neutral S atom interacting with a neutral Ru atom in vacuum, lowest-energy electronic solution found, interaction potential in units of the bare nucleus–nucleus Coulomb energy; scalar-relativistic r²SCAN (remark: not checked against measurements); screening function (0.6 Å apart): 0.0438; screening function (0.7 Å apart): 0.0310; screening function (0.8 Å apart): 0.0219; screening function (0.9 Å apart): 0.0149; screening function (1 Å apart): 0.00996; screening function (1.1 Å apart): 0.00663
the reaction CH2NH* → CH2N* + H* on Si-terminated PtSi(011) (axes b < a < c); r²SCAN+rVV10//rev-vdW-DF2 (remark: the same calculation in rev-vdW-DF2 missed its lab check); activation barrier from the adsorbed reactant: 1.62 eV; energy of the transition state relative to the gas-phase reactant: -0.72 eV
acetone adsorbed on bare α-MoO3(010), coverage 0.77 × 10¹⁴ cm⁻², molecular state; ωB97M-V//r²SCAN+rVV10; adsorption energy (negative if bound): -0.54 eV
bare Cu(100), ordered monolayer of the thiol C10H5F17S (R-SH → RS* + ½ H2, R = 1H,1H,2H,2H-perfluorodecyl), 2.63 molecules per nm², 1 per cell; rev-vdW-DF2 (remark: without the metal adatoms that real thiolates bind); number of gauche bonds in the tails: 1 per cell; mean number of bonds to the surface: 4 per molecule; mean bond length from the molecule's S to the surface's Cu: 2.30 Å
aluminium nitride (AlN), Hf$_{Al}$; DD-RSH-CAM; distance from the Hf atom to its nearest neighbour, N (charge -2): 2.07 Å; displacement of the Hf atom from the lattice site (charge -2): 0.26 Å
penetration of atomic oxygen into the silicon-terminated (111) surface of C54-phase TiSi$_2$, axes a < b < c, 1.5 O atoms/nm², from its most stable site on the surface to that up to 2.15 Å deep; BEEF-vdW on rescaled rev-vdW-DF2 geometries (remark: not checked against measurements; the clean surface is partly reconstructed); overall barrier (without zero-point energy): 2.05 eV
clean anatase TiO$_2$(101) surface, ordered monolayer of the sulfonic acid C12H26O3S (R-SO3H → RSO3* + H*, R = dodecyl, H* on a surface anion), 5.17 molecules/nm², 2 per cell; r²SCAN+rVV10 on rev-vdW-DF2 geometries (remark: this kind of calculation missed its lab check; such changes were mostly too negative); change in work function on coating (the step in the vacuum level, with no band bending): -0.79 eV
Σ25 (430)[001] symmetric tilt grain boundary in bcc W; PBEsol with spin–orbit coupling + Landauer transport (remark: the same calculation in r2SCAN missed its lab check); specific resistance: 1.09 fΩ m²; mean electron reflection probability: 45.4 %; Landauer conductance per area: 0.4180 ×10¹⁵ S/m²
Mo(110), with half a layer of O in threefold hollows (2×1), Ru atom (in O4Ru; bonded to 4 O, and to 2 Mo of the surface) of reacted RuO4 (split into O3Ru (on Mo) and O (on Mo)), coverage 0.89 per nm²; PBEsol ΔSCF on r²SCAN+rVV10 geometries (remark: its lab check passed, but had no case like this; its calibration, in a metal, may not carry over; other products may be lower; less sure for a transition metal in a compound); core-level Ru 3d5/2 binding energy (from the Fermi level, calibrated to one measured line): 280.83 eV
monoclinic hafnium dioxide, Ni$_{Hf}$, charge -2, spin 1, about C1 symmetry, nucleus: Hf with 7 O at 1.97 to 2.28 Å, 3.78 Å from the atom with the most spin; DFT-HSE06; net spin on the atom (in its Voronoi cell): 0.004 electrons; net d spin on the atom (in its PAW sphere): 0.004 electrons
Si(100)-2×1 with the dangling bond of every dimer atom saturated by one H, etch step (*Si)2(*SiH)SiBr + HBr(g) → (*Si)2SiBr2 + *SiH2 (HBr breaking the Si-Si dimer bond), A$_{cell}$ = 1.18 nm²; HSE06-D3(BJ)//r²SCAN+rVV10 (remark: its k-points omit Γ, so the gap may be too wide); calculated gap of the thin slab with its surface states (before the step): 2.10 eV; highest occupied level of the slab (before the step, relative to vacuum): -5.72 eV; lowest unoccupied level of the slab (before the step, relative to vacuum): -3.61 eV; calculated gap of the thin slab with its surface states (after the step, with any gaseous product gone): 2.16 eV; highest occupied level of the slab (after the step, with any gaseous product gone, relative to vacuum): -5.67 eV; lowest unoccupied level of the slab (after the step, with any gaseous product gone, relative to vacuum): -3.51 eV
the reaction AlBrI3* → AlI3* + Br* on Al-terminated Al3Ti(110); rev-vdW-DF2; Al-Br distance in the transition state (breaking bond): 3.92 Å; magnitude of the transition state's imaginary frequency (rigid slab): 13 cm-1; net Bader charge on the adsorbate in the transition state: -0.84 e; zero-point correction to the forward barrier: -0.01 eV
the gas-phase reaction TeMeCl → TeCl + Me; PBE0-D3(BJ); Te-C distance to the leaving ligand in the reactant: 2.126 Å; total Wiberg-Mayer bond order to the leaving ligand: 1.00; relaxed force constant of the bond that breaks: 222 N/m; Bader charge on the leaving ligand in the reactant: -0.17 e; electronic dissociation energy to unrelaxed fragments: 282 kJ/mol
O-site F dopant in amorphous InGaZnO (In/Ga/Zn = 10/1/1), site: O, original coordination: 4 In (2.15, 2.15, 2.21, 2.21 Å); DFT-HSE06 (remark: a learned potential made the glass; not checked against measurements; one site in one model); reaction energy of filling the O vacancy (negative if favourable) (from ½F2, charge 0 when empty and +1 when filled, Fermi level at the conduction band minimum): -4.56 eV; reaction energy of filling the O vacancy (negative if favourable) (from ½F2, charge +2 when empty and +1 when filled, Fermi level at the conduction band minimum): -4.86 eV
O-site N dopant in amorphous InGaZnO (In/Ga/Zn = 1/3/2), substituting for O that had Ga neighbors at 1.86, 1.87 and 2.19 Å and one In at 2.30 Å, Fermi energy at the conduction band edge, with respect to ½N$_2$ and ½O$_2$; HISS (remark: a learned potential made the glass; not checked against measurements, and a related check on crystals missed; one site in one model; includes a lasting rearrangement of the glass); formation energy (charge +1): 6.42 eV
phenol adsorbed on Ru(0001), with a full layer of H in fcc hollows, coverage 0.99 per nm², intact; r²SCAN+rVV10; deformation energy of the surface: 0.00 eV; deformation energy of the adsorbate: 0.00 eV; interaction energy of the deformed adsorbate and surface: -0.70 eV; nonlocal dispersion term of the adsorption energy: -0.49 eV